First-principles data

According to HSE06 on r2SCAN geometries, an In atom (bonded to 5 O; 3.02 Å from the defect) at an O vacancy holding one H (charge +1; as H on metal; the missing O was bonded to 3 In; nearest metals In at 2.2 Å, In at 2.2 Å, In at 3.0 Å, Zn at 3.2 Å and In at 3.7 Å) in low-density a-InGaZnO₄ model with ρ = 4.75 g·cm⁻³ (remark: such values missed their lab check, which had only other elements; a learned potential made the glass) has a ¹¹⁵In quadrupolar coupling constant C_Q of 398 MHz.

At the HSE06 on r2SCAN geometries level, an In atom (bonded to 5 O at 2.07 to 2.29 Å) in amorphous In-Ga-Zn oxide (In:Ga:Zn = 4:2:3) (defect-free, quenched sample 4) (remark: such values missed their lab check, which had only other elements; a learned potential made the glass) shows a ¹¹⁵In quadrupolar coupling constant C_Q of 341 MHz.

According to LAK on r2SCAN geometries, an In atom (bonded to 4 O at 2.03 to 2.15 Å) in amorphous In-Zn oxide (In:Zn = 1:2) (defect-free, quenched sample 2) (remark: such values missed their lab check, which had only other elements; a learned potential made the glass) has a ¹¹⁵In quadrupolar coupling constant C_Q of 213 MHz.

According to LAK on r2SCAN geometries, an In atom (bonded to 7 O; to 6 O without the defect; 3.91 Å from the defect) at an O vacancy holding one H (charge -1; as H on metal; the missing O was bonded to 3 In and 1 Zn; nearest metals In at 1.7 Å, Zn at 2.1 Å, In at 2.5 Å, In at 2.6 Å and In at 3.4 Å) in amorphous mixed oxide of indium, gallium and zinc in the atomic proportions 5:1:3 (remark: such values missed their lab check, which had only other elements; a learned potential made the glass; it may ionize in a larger cell; metals trap two of the electrons, and in HSE06 such forms are almost never as stable as charge +1) has a ¹¹⁵In quadrupolar coupling constant C_Q of 148 MHz.

At the HSE06 on r2SCAN geometries level, an In atom (bonded to 5 O; 3.65 Å from the defect) at an O vacancy holding one H (charge +1; as H on metal; the missing O was bonded to 3 In; nearest metals In at 2.3 Å, In at 2.7 Å, In at 2.8 Å, In at 2.8 Å and In at 3.6 Å) in amorphous In₂O₃ (a-In₂O₃) (remark: such values missed their lab check, which had only other elements; a learned potential made the glass) shows a ¹¹⁵In quadrupolar coupling constant C_Q of 194 MHz.

According to LAK on r2SCAN geometries, an In atom (bonded to 5 O; 2.63 Å from the defect) at an O vacancy (charge +2; the missing O was bonded to 2 In and 1 Zn; nearest metals Zn at 2.0 Å, In at 2.3 Å, In at 2.6 Å, Ga at 3.2 Å and Zn at 3.3 Å) in amorphous mixed oxide of indium, gallium and zinc in the atomic proportions 3:1:2 (remark: such values missed their lab check, which had only other elements; a learned potential made the glass) has a ¹¹⁵In quadrupolar coupling constant C_Q of 338 MHz.

At the LAK on r2SCAN geometries level, an In atom (bonded to 5 O; to 6 O without the defect; 2.54 Å from the defect) at an O vacancy (charge 0; the missing O was bonded to 3 In and 1 Ga; nearest metals Ga at 1.7 Å, In at 2.0 Å, In at 2.5 Å, In at 2.7 Å and In at 3.2 Å) in amorphous indium-gallium oxide (1:1 In:Ga) (remark: such values missed their lab check, which had only other elements; a learned potential made the glass; it may ionize in a larger cell) shows a ¹¹⁵In quadrupolar coupling constant C_Q of -137 MHz.

At the HSE06 on r2SCAN geometries level, an In atom (bonded to 5 O; 2.79 Å from the defect) at interstitial H (charge -1; as a hydroxyl; nearest metals Zn at 2.5 Å, Zn at 2.6 Å, In at 2.6 Å, In at 2.8 Å and Ga at 2.8 Å) in amorphous mixed oxide of indium, gallium and zinc in the atomic proportions 2:1:1 (remark: such values missed their lab check, which had only other elements; a learned potential made the glass; metals trap two of the electrons, and in HSE06 such forms are almost never as stable as charge +1; includes a lasting rearrangement of the glass) shows a ¹¹⁵In quadrupolar coupling constant C_Q of 264 MHz.

According to HSE06 on r2SCAN geometries, an In atom (bonded to 6 O; 3.63 Å from the defect) at interstitial H (charge +1; as a hydroxyl; nearest metals In at 2.5 Å, In at 2.6 Å, Zn at 2.8 Å, In at 3.1 Å and Ga at 3.3 Å) in amorphous mixed oxide of indium, gallium and zinc in the atomic proportions 10:1:1 (remark: such values missed their lab check, which had only other elements; a learned potential made the glass) has a ¹¹⁵In quadrupolar coupling constant C_Q of 216 MHz.

At the LAK on r2SCAN geometries level, an In atom (bonded to 6 O at 2.11 to 2.34 Å) in amorphous mixed oxide of indium, gallium and zinc in the atomic proportions 3:1:1 (defect-free, quenched sample 4) (remark: such values missed their lab check, which had only other elements; a learned potential made the glass; the sign means little, as η is near 1) shows a ¹¹⁵In quadrupolar coupling constant C_Q of -173 MHz.

According to r²SCAN, an In atom (bonded to 6 O at 2.17 to 2.29 Å) in amorphous In-Zn oxide (In:Zn = 5:1) (defect-free, quenched sample 2) (remark: such values missed their lab check, which had only other elements; a learned potential made the glass) has a ¹¹⁵In quadrupolar coupling constant C_Q of -138 MHz and an EFG tensor asymmetry of 0.78.

According to r²SCAN, an In atom (bonded to 5 O; 3.84 Å from the defect) at an O vacancy (charge +2; the missing O was bonded to 1 In, 1 Ga and 2 Zn; nearest metals In at 2.3 Å, Zn at 2.4 Å, Zn at 2.5 Å, Ga at 3.1 Å and Zn at 3.2 Å) in amorphous mixed oxide of indium, gallium and zinc in the atomic proportions 4:1:1 (remark: such values missed their lab check, which had only other elements; a learned potential made the glass; includes a lasting rearrangement of the glass) has a ¹¹⁵In quadrupolar coupling constant C_Q of 86 MHz and an EFG tensor asymmetry of 0.55.